Relaxed structures from a DFT study of the step Et* + H* → C2H6 (earlier: C2H6 dissociates at a bond to H) on bare Mo(110)

They can include metastable forms, forms that only their symmetry keeps from distorting, and reference structures, such as a clean host or a free molecule. Many lattices were held, and may come from another functional. Learned potentials proposed many of the starting structures, and made any amorphous part.

A slab (2 C, 6 H and 64 Mo atoms), relaxed in r2SCAN+rVV10 with the first 32 atoms held:
72
Lattice="10.8912 0 0 -3.6304 10.2683 0 0 0 20" pbc="T T F"
Mo 0.908 1.284 4.75
Mo 3.63 1.284 4.75
Mo 6.353 1.284 4.75
Mo 9.076 1.284 4.75
Mo 0 3.851 4.75
Mo 2.723 3.851 4.75
Mo 5.446 3.851 4.75
Mo 8.168 3.851 4.75
Mo -0.908 6.418 4.75
Mo 1.815 6.418 4.75
Mo 4.538 6.418 4.75
Mo 7.261 6.418 4.75
Mo -1.815 8.985 4.75
Mo 0.908 8.985 4.75
Mo 3.63 8.985 4.75
Mo 6.353 8.985 4.75
Mo 0 0 6.973
Mo 2.723 0 6.973
Mo 5.446 0 6.973
Mo 8.168 0 6.973
Mo -0.908 2.567 6.973
Mo 1.815 2.567 6.973
Mo 4.538 2.567 6.973
Mo 7.261 2.567 6.973
Mo -1.815 5.134 6.973
Mo 0.908 5.134 6.973
Mo 3.63 5.134 6.973
Mo 6.353 5.134 6.973
Mo -2.723 7.701 6.973
Mo 0 7.701 6.973
Mo 2.723 7.701 6.973
Mo 5.446 7.701 6.973
Mo 0.906 1.279 9.199
Mo 3.636 1.279 9.2
Mo 6.342 1.287 9.215
Mo 9.08 1.275 9.195
Mo 8.169 3.843 9.209
Mo -0.004 3.851 9.193
Mo 2.726 3.853 9.203
Mo 5.445 3.869 9.193
Mo -0.905 6.421 9.207
Mo 1.818 6.42 9.198
Mo 4.541 6.419 9.194
Mo 7.262 6.42 9.205
Mo -1.831 8.978 9.192
Mo 0.898 8.995 9.209
Mo 3.624 8.991 9.198
Mo 6.356 8.981 9.195
Mo 0.024 0.008 11.328
Mo 2.723 0.032 11.348
Mo 8.191 0.004 11.301
Mo 1.753 2.619 11.312
Mo 7.307 2.561 11.316
Mo 9.981 2.569 11.335
Mo -1.81 5.128 11.325
Mo 0.894 5.142 11.339
Mo 3.599 5.129 11.326
Mo 6.324 5.137 11.346
Mo -0.006 7.686 11.311
Mo 2.718 7.685 11.3
Mo 5.44 7.692 11.318
Mo 8.158 7.704 11.323
Mo 4.494 2.567 11.39
Mo 1.814 10.266 11.429
H 5.981 3.455 12.422
C 4.205 0.835 13.134
H 2.45 9.843 13.329
H 3.188 0.446 13.42
H 4.154 1.92 13.427
C 5.276 0.128 13.944
H 5.87 0.825 14.539
H 1.238 9.599 14.568

A slab (2 C, 6 H and 64 Mo atoms), relaxed in rev-vdW-DF2 with the first 32 atoms held:
72
Lattice="10.8912 0 0 -3.6304 10.2683 0 0 0 20" pbc="T T F"
Mo 0.908 1.284 4.75
Mo 3.63 1.284 4.75
Mo 6.353 1.284 4.75
Mo 9.076 1.284 4.75
Mo 0 3.851 4.75
Mo 2.723 3.851 4.75
Mo 5.446 3.851 4.75
Mo 8.168 3.851 4.75
Mo -0.908 6.418 4.75
Mo 1.815 6.418 4.75
Mo 4.538 6.418 4.75
Mo 7.261 6.418 4.75
Mo -1.815 8.985 4.75
Mo 0.908 8.985 4.75
Mo 3.63 8.985 4.75
Mo 6.353 8.985 4.75
Mo 0 0 6.973
Mo 2.723 0 6.973
Mo 5.446 0 6.973
Mo 8.168 0 6.973
Mo -0.908 2.567 6.973
Mo 1.815 2.567 6.973
Mo 4.538 2.567 6.973
Mo 7.261 2.567 6.973
Mo -1.815 5.134 6.973
Mo 0.908 5.134 6.973
Mo 3.63 5.134 6.973
Mo 6.353 5.134 6.973
Mo -2.723 7.701 6.973
Mo 0 7.701 6.973
Mo 2.723 7.701 6.973
Mo 5.446 7.701 6.973
Mo 0.906 1.278 9.195
Mo 3.637 1.279 9.193
Mo 6.341 1.286 9.211
Mo 9.081 1.277 9.191
Mo 8.169 3.843 9.204
Mo -0.005 3.852 9.189
Mo 2.726 3.854 9.198
Mo 5.445 3.868 9.19
Mo -0.905 6.422 9.202
Mo 1.817 6.419 9.194
Mo 4.542 6.419 9.191
Mo 7.262 6.42 9.2
Mo -1.83 8.979 9.188
Mo 0.899 8.996 9.206
Mo 3.623 8.991 9.194
Mo 6.356 8.98 9.192
Mo 0.023 0.008 11.322
Mo 2.722 0.034 11.341
Mo 8.192 0.004 11.294
Mo 1.752 2.619 11.302
Mo 7.309 2.558 11.31
Mo 9.981 2.569 11.332
Mo -1.81 5.129 11.318
Mo 0.894 5.143 11.335
Mo 3.6 5.129 11.321
Mo 6.323 5.139 11.34
Mo -0.008 7.686 11.306
Mo 2.718 7.684 11.294
Mo 5.44 7.693 11.313
Mo 8.159 7.703 11.318
Mo 4.491 2.567 11.383
Mo 1.817 10.265 11.419
H 5.986 3.454 12.426
C 4.203 0.833 13.121
H 2.459 9.836 13.316
H 3.178 0.44 13.409
H 4.15 1.927 13.418
C 5.277 0.125 13.935
H 5.874 0.827 14.536
H 1.235 9.589 14.563

A slab (2 C, 6 H and 64 Mo atoms), relaxed in PBEsol with the first 32 atoms held:
72
Lattice="10.8912 0 0 -3.6304 10.2683 0 0 0 20" pbc="T T F"
Mo 0.908 1.284 4.75
Mo 3.63 1.284 4.75
Mo 6.353 1.284 4.75
Mo 9.076 1.284 4.75
Mo 0 3.851 4.75
Mo 2.723 3.851 4.75
Mo 5.446 3.851 4.75
Mo 8.168 3.851 4.75
Mo -0.908 6.418 4.75
Mo 1.815 6.418 4.75
Mo 4.538 6.418 4.75
Mo 7.261 6.418 4.75
Mo -1.815 8.985 4.75
Mo 0.908 8.985 4.75
Mo 3.63 8.985 4.75
Mo 6.353 8.985 4.75
Mo 0 0 6.973
Mo 2.723 0 6.973
Mo 5.446 0 6.973
Mo 8.168 0 6.973
Mo -0.908 2.567 6.973
Mo 1.815 2.567 6.973
Mo 4.538 2.567 6.973
Mo 7.261 2.567 6.973
Mo -1.815 5.134 6.973
Mo 0.908 5.134 6.973
Mo 3.63 5.134 6.973
Mo 6.353 5.134 6.973
Mo -2.723 7.701 6.973
Mo 0 7.701 6.973
Mo 2.723 7.701 6.973
Mo 5.446 7.701 6.973
Mo 0.906 1.278 9.173
Mo 3.636 1.279 9.166
Mo 6.34 1.289 9.186
Mo 9.081 1.277 9.168
Mo 8.169 3.844 9.181
Mo -0.004 3.852 9.166
Mo 2.727 3.853 9.176
Mo 5.446 3.87 9.163
Mo -0.905 6.421 9.179
Mo 1.818 6.419 9.171
Mo 4.541 6.419 9.168
Mo 7.263 6.421 9.177
Mo -1.832 8.976 9.163
Mo 0.896 8.995 9.181
Mo 3.622 8.992 9.173
Mo 6.355 8.981 9.169
Mo 8.194 0.005 11.243
Mo 2.719 7.682 11.243
Mo 0.023 0.01 11.27
Mo 2.723 0.038 11.287
Mo -0.909 2.569 11.278
Mo 1.748 2.621 11.254
Mo 4.489 2.563 11.33
Mo 7.309 2.561 11.257
Mo -1.808 5.127 11.264
Mo 0.896 5.142 11.28
Mo 3.599 5.128 11.269
Mo 6.322 5.138 11.284
Mo -0.008 7.684 11.252
Mo 5.44 7.693 11.258
Mo 8.159 7.705 11.263
Mo 1.817 10.264 11.369
H 5.969 3.458 12.341
C 4.195 0.841 13.015
H 2.46 9.832 13.199
H 3.159 0.452 13.305
H 4.143 1.946 13.31
C 5.261 0.134 13.819
H 5.87 0.829 14.418
H 1.226 9.591 14.443
